Computed values

We ran r²SCAN+rVV10 with HSE06 band edges on Pcca BiGaO3(001) on Pnma Cs2S(100) and found that its valence-band edge of the film above that of the substrate is -0.97 eV and its conduction-band edge of the film above that of the substrate is -1.25 eV.

When the orthorhombic Si₂N₂O(110)/rhombohedral ScBO₃(101̄1) heterojunction is calculated with r²SCAN+rVV10 with HSE06 band edges, the valence-band edge of the film above that of the substrate is 0.97 eV and the conduction-band edge of the film above that of the substrate is 1.30 eV.

When the cubic CdSe(110)/tetragonal GeO₂(110) heterojunction is calculated with r²SCAN+rVV10 with HSE06 band edges, the valence-band edge of the film above that of the substrate is 2.10 eV and the conduction-band edge of the film above that of the substrate is -0.26 eV.

When P-3m1 CaO2H2(0001) on I4/mmm Ca2ZnN2(001) is calculated with r²SCAN+rVV10 with HSE06 band edges, the valence-band edge of the film above that of the substrate is -3.51 eV and the conduction-band edge of the film above that of the substrate is 1.03 eV.

When the rhombohedral GaF₃(0001)/trigonal HfS₂(0001) heterojunction is calculated with r²SCAN+rVV10 with HSE06 band edges, the valence-band edge of the film above that of the substrate is -6.61 eV and the conduction-band edge of the film above that of the substrate is -0.70 eV.

We ran r²SCAN+rVV10 with dielectric-dependent hybrid r²SCAN band edges on the tetragonal ZnGeAs₂(110)/tetragonal ZnGeP₂(110) heterojunction (remark: not checked against measurements) and found that its valence-band edge of the film above that of the substrate is 0.47 eV and its conduction-band edge of the film above that of the substrate is -0.43 eV.

When the tetragonal SrMoO₄(101)/trigonal Ag₂BaS₂(101̄1) heterojunction is calculated with r²SCAN+rVV10 with HSE06 band edges, the valence-band edge of the film above that of the substrate is -2.76 eV and the conduction-band edge of the film above that of the substrate is 0.43 eV.

We ran r²SCAN+rVV10 with HSE06 band edges on the orthorhombic YF₃(101)/rhombohedral YOF(0001) heterojunction and found that its valence-band edge of the film above that of the substrate is -2.93 eV and its conduction-band edge of the film above that of the substrate is 0.72 eV.

When the rhombohedral B₆As(0001)/cubic SrN₂O₆(111) heterojunction is calculated with r²SCAN+rVV10 with HSE06 band edges, the valence-band edge of the film above that of the substrate is 1.58 eV and the conduction-band edge of the film above that of the substrate is -0.81 eV.

We ran r²SCAN+rVV10 with HSE06 band edges on the tetragonal Ba₂PbO₄(001)/rhombohedral GeSb₂Te₄(0001) heterojunction and found that its valence-band edge of the film above that of the substrate is -1.66 eV.

We ran r²SCAN+rVV10 with HSE06 band edges on the orthorhombic K₂Se₃(100)/cubic CdSe(110) heterojunction and found that its valence-band edge of the film above that of the substrate is -0.11 eV and its conduction-band edge of the film above that of the substrate is -0.02 eV.

We ran r²SCAN+rVV10 with dielectric-dependent hybrid r²SCAN band edges on I-42d ZnSiAs2(100) on F-43m ZnSe(100), fit 2 (remark: not checked against measurements) and found that its valence-band edge of the film above that of the substrate is 0.66 eV and its conduction-band edge of the film above that of the substrate is -0.32 eV.

When the tetragonal SnO₂(110)/cubic BAs(110) heterojunction is calculated with r²SCAN+rVV10 with HSE06 band edges, the valence-band edge of the film above that of the substrate is -2.74 eV and the conduction-band edge of the film above that of the substrate is -1.65 eV.

When the monoclinic Ba₂TiO₄(001)/rhombohedral NaHoS₂(101̄4) heterojunction is calculated with r²SCAN+rVV10 with HSE06 band edges (remark: 4f levels left out), the valence-band edge of the film above that of the substrate is -1.68 eV and the conduction-band edge of the film above that of the substrate is 0.97 eV.

We ran r²SCAN+rVV10 with HSE06 band edges on the cubic BeTe(110)/cubic ZnS(110) heterojunction and found that its valence-band edge of the film above that of the substrate is 1.72 eV.

We ran r²SCAN+rVV10 with HSE06 band edges on the tetragonal SrS₂(112)/tetragonal GeO₂(100) heterojunction and found that its valence-band edge of the film above that of the substrate is 3.52 eV and its conduction-band edge of the film above that of the substrate is 2.14 eV.

When the cubic InSb(100)/tetragonal AgInTe₂(001) heterojunction, lattice match 2 is calculated with r²SCAN+rVV10 (remark: not checked against measurements), the valence-band edge of the film above that of the substrate is 0.03 eV and the conduction-band edge of the film above that of the substrate is -0.48 eV.

When F-43m AlSb(110) on P-4m2 CdZnTe2(100) [zincblende (110)], fit 3 is calculated with r²SCAN+rVV10 with dielectric-dependent hybrid r²SCAN band edges (remark: this method missed its lab check), the valence-band edge of the film above that of the substrate is 0.37 eV and the conduction-band edge of the film above that of the substrate is 0.24 eV.

When the interface of Ge with CdS is measured, the valence band offset is 1.75 eV (in size). We ran r²SCAN+rVV10 with dielectric-dependent hybrid r²SCAN band edges on the cubic CdS(110)/cubic Ge(110) heterojunction and found that its valence-band edge of the film above that of the substrate is -2.16 eV.

We ran r²SCAN+rVV10 with HSE06 band edges on the cubic GaSb(110)/monoclinic As₂Te₃(201) heterojunction and found that its valence-band edge of the film above that of the substrate is 0.67 eV and its conduction-band edge of the film above that of the substrate is 0.62 eV.

When the tetragonal ZnSnP₂(101)/tetragonal CdSiAs₂(101) heterojunction, lattice match 2 is calculated with r²SCAN+rVV10 with HSE06 band edges (remark: not checked against measurements), the valence-band edge of the film above that of the substrate is -0.19 eV and the conduction-band edge of the film above that of the substrate is 0.07 eV.

When the cubic MgS(100)/orthorhombic BiInO₃(110) heterojunction is calculated with r²SCAN+rVV10 with HSE06 band edges, the valence-band edge of the film above that of the substrate is 0.64 eV.

We ran r²SCAN+rVV10 with HSE06 band edges on the monoclinic CaAl₄O₇(100)/orthorhombic GeS(100) heterojunction and found that its valence-band edge of the film above that of the substrate is -3.31 eV and its conduction-band edge of the film above that of the substrate is 0.88 eV.

When the cubic TiPtSn(110)/orthorhombic Ag₂SiO₃(011) heterojunction is calculated with r²SCAN+rVV10 with HSE06 band edges, the valence-band edge of the film above that of the substrate is 1.17 eV and the conduction-band edge of the film above that of the substrate is 0.36 eV.

When the trigonal HfS₂(0001)/monoclinic Lu₂Si₂O₇(010) heterojunction is calculated with r²SCAN+rVV10 with HSE06 band edges, the valence-band edge of the film above that of the substrate is -0.27 eV and the conduction-band edge of the film above that of the substrate is -5.15 eV.

We ran r²SCAN+rVV10 with HSE06 band edges on the tetragonal CdZnTe₂(100) [zincblende (110)]/cubic La₂Hf₂O₇(110) heterojunction and found that its valence-band edge of the film above that of the substrate is 2.34 eV and its conduction-band edge of the film above that of the substrate is -2.04 eV.

We ran r²SCAN+rVV10 with HSE06 band edges on I-42d ZnSnSb2(110) on I-42d CdSnAs2(110) (remark: not checked against measurements) and found that its valence-band edge of the film above that of the substrate is 0.50 eV and its conduction-band edge of the film above that of the substrate is 0.67 eV.

When R-3m RbLuO2(10-14) on P4mm BaTiO3(210) is calculated with r²SCAN+rVV10 with HSE06 band edges, the valence-band edge of the film above that of the substrate is 0.67 eV and the conduction-band edge of the film above that of the substrate is 2.55 eV.

We ran r²SCAN+rVV10 with HSE06 band edges on the orthorhombic Ca₂Ge(100)/tetragonal BaHfN₂(001) heterojunction and found that its valence-band edge of the film above that of the substrate is 1.78 eV and its conduction-band edge of the film above that of the substrate is 0.33 eV.

We ran r²SCAN+rVV10 with HSE06 band edges on P4bm Ba2TiSi2O8(100) on F-43m BN(111)B and found that its valence-band edge of the film above that of the substrate is -3.49 eV and its conduction-band edge of the film above that of the substrate is -3.42 eV.

We ran r²SCAN+rVV10 with HSE06 band edges on the cubic MgTe₂(110)/monoclinic As₂S₃(010) heterojunction and found that its valence-band edge of the film above that of the substrate is 1.00 eV and its conduction-band edge of the film above that of the substrate is 0.04 eV.

We ran r²SCAN+rVV10 with HSE06 band edges on the rhombohedral RbLaO₂(101̄4)/tetragonal CuAlS₂(110) heterojunction and found that its valence-band edge of the film above that of the substrate is -0.99 eV and its conduction-band edge of the film above that of the substrate is 0.62 eV.